EAM (force field) gives TiFe (space group Pm-3m) (+2.4% biaxial strain in the (001) plane) a lowest optical phonon at the zone centre (negative if imaginary) of 246.0 cm⁻¹.
PET-MAD-S 1.6 (machine-learned potential) gives TaAlLi4O6 (space group Amm2) (-1.5% biaxial strain parallel to (100)) an energy relative to the unstrained cell of 2.126 meV/atom and a mean in-plane stress, positive in tension of -2.224 GPa.
GGA-PBEsol predicts that GaY2LaO6 (space group P3m1) (remark: doubtful) has a hole mass (harmonic mean over directions) of 6.022 m_e.
vdW-DF-cx predicts that CdSbSnI (space group Pmmn) has a density of states within about 0.2 eV of the Fermi level of 0.379 states/eV per atom.